clean Si(111)-2×2 with adatoms, reaction SiHCl3(g) → SiCl3* + H* (dissociative adsorption; SiCl3 goes to the Si rest atom and H to the Si adatom) at an adatom and the nearest rest atom (bare Si and bare Si), 1.54 nm² surface cell by r2SCAN+rVV10 (remark: its k-points omit Γ, so the gap may be too wide) → E_HOMO − E_vac of the slab before the reaction step -5.12 eV, E_LUMO of the slab vs. vacuum (before the step) -4.34 eV
a-SiO2 slab with 4.1 surface OH per nm², inhibitor layer of octylphosphonic acid (bound by OctPO3H2 + OH* → PC8H18O3* + H2O), 1.45 nm² supercell, coverage of 0.7 molecules/nm² by r2SCAN+rVV10 (remark: one patch of a glass that a learned potential made; the slab has a lower form) → slab HOMO energy vs. vacuum -7.51 eV, vacuum-referenced conduction band minimum (CBM) of the slab -1.64 eV